Computed values

Within r2SCAN, Pt2CuAl5 in Pm is found to have an average Pt-site bond length (12 nearest neighbors) of 2.777 angstrom.

PtAl3 in P21/m was studied in r2SCAN, where its average Pt-site bond length (12 nearest neighbors) equals 2.804 angstrom.

Al$_{5}$PtCo in Cm, no. 8 was studied in r2SCAN, where its average Pt-site bond length (12 nearest neighbors) equals 2.760 angstrom.